HSE gives interstitial H in ZrSi2O6 [C2/c] a (1+/1-) transition level above the valence band of 4.85 eV and a (1+/1-) transition level below the conduction band of 1.93 eV. HSE gives the H(i)–Be(Al) center in AlAs (remark: Be_Al–H_i(-2) is lower with its parts further apart) a (0/2-) transition level above the valence band of 1.71 eV and a (0/2-) transition level below the conduction band of 0.38 eV. HSE predicts that the Hf(Al)–Ge(Al) center in AlN has a (2+/0) transition level above the valence band of 3.91 eV, a (2+/0) transition level below the conduction band of 1.69 eV, a (0/1-) acceptor level above the valence band of 4.73 eV, a (0/1-) acceptor level below the conduction band of 0.87 eV, a (1-/2-) double acceptor level above the valence band of 5.35 eV and a (1-/2-) double acceptor level below the conduction band of 0.24 eV. r²SCAN with HSE06 band edges gives Cu(Mg) in MgLi2Br4 [Cmmm, no. 65] a (1+/0) donor level above the valence band of 0.98 eV, a (1+/0) donor level below the conduction band of 4.82 eV, a (0/1-) acceptor level above the valence band of 2.52 eV, a (0/1-) acceptor level below the conduction band of 3.28 eV, a (1-/3-) transition level above the valence band of 5.57 eV and a (1-/3-) transition level below the conduction band of 0.23 eV. r²SCAN with HSE06 band edges predicts that V(Ca) in In2CaO4 [Fd-3m, no. 227] has a (1-/2-) double acceptor level above the valence band of 1.94 eV and a (1-/2-) double acceptor level below the conduction band of 1.62 eV. HSE gives V(F) in Au2CsF7 [C2/c, no. 15] (8f site at (0.13, 0.03, 0.05)) a (1+/0) donor level above the valence band of 1.68 eV, a (1+/0) donor level below the conduction band of 2.33 eV, a (0/1-) acceptor level above the valence band of 3.32 eV and a (0/1-) acceptor level below the conduction band of 0.69 eV. HSE gives Cl(S) in CuKS [Pnma, no. 62] a (1+/1-) transition level above the valence band of 2.01 eV and a (1+/1-) transition level below the conduction band of 0.94 eV. r²SCAN+rVV10 with HSE06 band edges gives As(Se) in monoclinic As2Se3 (Wyckoff 4e, x = 0.13, y = 0.62, z = 0.6) (remark: further charges may be stable) a (1+/0) donor level above the valence band of 0.75 eV, a (1+/0) donor level below the conduction band of 1.25 eV, a (0/1-) acceptor level above the valence band of 0.96 eV and a (0/1-) acceptor level below the conduction band of 1.04 eV. HSE predicts that Ho(Zn) in GaZnON [Pca21, no. 29] (remark: further charges may be stable; 4f levels left out) has a (1+/0) donor level above the valence band of 2.65 eV and a (1+/0) donor level below the conduction band of 0.03 eV. HSE gives V(Te) in BaGeTeO6 [P312, no. 149] a (3+/2+) triple donor level above the valence band of 0.71 eV, a (3+/2+) triple donor level below the conduction band of 4.32 eV, a (2+/1+) double donor level above the valence band of 2.37 eV, a (2+/1+) double donor level below the conduction band of 2.65 eV, a (1+/0) donor level above the valence band of 2.38 eV and a (1+/0) donor level below the conduction band of 2.64 eV. DD-RSH-CAM predicts that S vacancy in 3R-MoSeS [R3m] has a (0/1-) acceptor level above the valence band of 0.73 eV, a (0/1-) acceptor level below the conduction band of 0.61 eV, a (1-/2-) double acceptor level above the valence band of 1.22 eV and a (1-/2-) double acceptor level below the conduction band of 0.12 eV. r²SCAN with HSE06 band edges gives V(Mo) in Mo10Ag6O33 [P-1, no. 2] (lattice site 2i, frac. coords [0.18, -0.0, 0.68]) (remark: further charges may be stable) a (1-/2-) double acceptor level above the valence band of 0.83 eV, a (1-/2-) double acceptor level below the conduction band of 2.29 eV, a (2-/3-) triple acceptor level above the valence band of 2.13 eV, a (2-/3-) triple acceptor level below the conduction band of 0.99 eV, a (3-/4-) transition level above the valence band of 2.41 eV and a (3-/4-) transition level below the conduction band of 0.71 eV.